{"formula": "wurtzite GaN with Ca on 8.33% of the cation sites and Ti on 8.33% of the cation sites", "case": "stress-free, one quasi-random Ga40Ca4Ti4N48 cell, uniform polarization reversal through the layered hexagonal structure", "xc": "HSE06 on r2SCAN+rVV10 geometries", "theoretical band gap (at the transition state) [eV]": 2.63}